DFT results

Mo impurity at the Σ5 (310)[001] symmetric tilt grain boundary in face-centered cubic Ir, one solute per 0.94 nm² of GB, occupying the Ir site that is most compressed by DFT (r2SCAN) (remark: this method missed its lab check) -> E_seg vs. substitutional solute in bulk Ir (E_seg < 0: segregation favored) -0.28 eV
Co at the Ir/TiN coincidence phase boundary with (111) planes facing each other and Ti-terminated TiN, interfacial solute density of one atom per 1.02 nm², 16:13 surface cells in coincidence at 13.9°, TiN side strained by 0.8% and 0.8% by DFT (r2SCAN) (remark: not checked against measurements; an idealized interface, with no sites tried inside the TiN) -> segregation energy at the most stable site, relative to a substitutional site in bulk Ir (negative = favorable segregation) -0.10 eV